First-principles data

B2AsSb in P-4m2, #115
functional: DFT-PBEsol
Debye temperature (elastic): 551.5 K

zircon-type calcium chromate
functional: DFT-PBEsol
Debye temperature (elastic): 425.8 K

TaSiC2 in P-4m2, #115
functional: DFT-PBEsol
Debye temperature (elastic): 394.7 K

TiRu2Cu in P4/mmm
functional: DFT-PBEsol
Debye temperature (elastic): 409.7 K

indium gallium nitride (InGaN2) in R3m, #160
functional: DFT-PBEsol
Debye temperature (elastic): 457.6 K

TaRuNiAl in P4mm
functional: DFT-PBEsol
Debye temperature (elastic): 333.6 K

Nb2MoRu intermetallic in P4/mmm, #123
functional: DFT-r2SCAN
Debye temperature (elastic): 417.8 K

rubidium silver chloride (Rb3AgCl4) in Pm-3m, #221
functional: DFT (LDA)
Debye temperature (elastic): 186.6 K